We ran r2SCAN meta-GGA on WSrBa₂O₆ (space group P2₁/c, monoclinic) and found that its V/N is 15.8 Å³/atom.

We ran r2SCAN meta-GGA on SnAlSrH (space group P3m1, trigonal) and found that its shear modulus is 34.2 GPa, its Young's modulus E is 81.8 GPa, its ν is 0.19, its ρ_calc is 4.34 g/cc, its B is 41.7 GPa and its universal elastic anisotropy index is 0.83.